DFT results

## 4H-silicon carbide, P incorporated on the Si sublattice neighboring vanadium incorporated on the Si sublattice, 4H polytype, charge 0, spin 1, on the quasi-cubic site of Si and the quasi-cubic site of Si, about C1 symmetry, nucleus: Si with 4 C at 1.85 to 1.90 Å, 3.09 Å from the atom with the most spin
DD-PBE0 on HSE06 geometries results
remark: the isotropic part lacks core polarization
²⁹Si Fermi contact term: -16.9 MHz
²⁹Si dipolar hyperfine coupling T (A∥ = a_iso + 2T): -1.11 MHz

## diamond cubic Si (space group Fd-3m), Se on Si's site next to Sn on Si's site, charge +1, spin 1/2, about C3v symmetry, nucleus: Si with 4 Si at 2.35 to 2.36 Å, 3.87 Å from the atom with the most spin, mean of 3 alike
HSE06 results
remark: probably depends on the cell's size; the isotropic part lacks core polarization
²⁹Si Fermi contact term: -7.79 MHz
²⁹Si dipolar hyperfine coupling T (A∥ = a_iso + 2T): -0.59 MHz